Computed values

crystal & case & functional & remark & ΔG(INT7) vs. separated reactants (adduct, 25 °C) [kJ/mol] & Gibbs energy of the eighth transition state relative to the separated reactants (Si-N breaks, 25 °C) [kJ/mol] & Gibbs free energy of the product complex relative to the separated reactants at 25 °C [kJ/mol] \\
\hline
the aqueous cleavage of the Si-N bond of Si(OSiH3)(NH2)2-NHSiH3 (a cluster model of silicon oxynitride) by water (helped by H3PO4) & 3 further explicit waters, etchant at 1 mol/L, associative path & PBE0-D3(BJ)/SMD//B3LYP-D4 & this method missed its lab check & -14.2 & 6.0 & -75.5 \\